Calculated properties

DFT (r2SCAN) run on MnPd8 (C2/m) finished: E_f = -0.2 eV atom⁻¹
r²SCAN+rVV10 run on bromine monofluoride (P2_12_12_1) finished: E_f = -0.6 eV atom⁻¹
r²SCAN+rVV10 run on ZrRuS4 (Pnma), no spin finished: E_f = -1.1 eV atom⁻¹
DFT (r2SCAN) run on BaYCuO3 (C2/c) finished: E_f = -2.6 eV atom⁻¹